Task: estimate the a collision-limit estimate on PBE0-D3(BJ) result for the gas-phase reaction NbCl3 → NbCl2 + Cl (remark: not checked against measurements).
Answer: log₁₀ of the upper-bound high-pressure-limit rate coefficient in s⁻¹ at 200 °C -30.0, log₁₀ of the upper-bound high-pressure-limit rate coefficient in s⁻¹ at 300 °C -22.0 and log₁₀ of the upper-bound high-pressure-limit rate coefficient in s⁻¹ at 400 °C -16.3

Task: estimate the r2SCAN meta-GGA result for TiSi2 [Fddd].
Answer: mean net Bader charge per Ti atom 1.25 e and mean net Bader charge per Si atom -0.62 e

Q: What does r²SCAN+rVV10//rev-vdW-DF2 give for the reaction AlH(CH3)2* + TiCl4* → AlH(CH3)2Cl* + TiCl3* on Al-terminated Al3Ti(110) (remark: the same calculation in rev-vdW-DF2 missed its lab check; may include the slab's own magnetism; the program warned about an electronic state)?
A: The transition-state energy relative to the separately adsorbed reactants is 0.50 eV.

Q: What does rev-vdW-DF2 give for the CH3NCH2 adsorbate on the Si/Ti-terminated Ti5Si3(0001) facet (remark: this method missed its lab check; the program warned about an electronic state)?
A: The ΔE_ads (negative for stable adsorption) is -2.88 eV and the formation energy w.r.t. CH4(g) + NH3(g) + H2(g) is 0.23 eV.